| crystal | symmetry | case | method | specific surface energy [J/m^2] |
|---|---|---|---|---|
| TlICl4(100) | No. 140 | - | r2SCAN | 0.10 |
| orthorhombic perovskite scandium aluminate(021) | - | - | r2SCAN | 1.83 |
| SrZnGe(10-11) | No. 187 | - | r2SCAN | 0.87 |
| Bi2OF4 | C2/c | (310) surface | r2SCAN | 0.37 |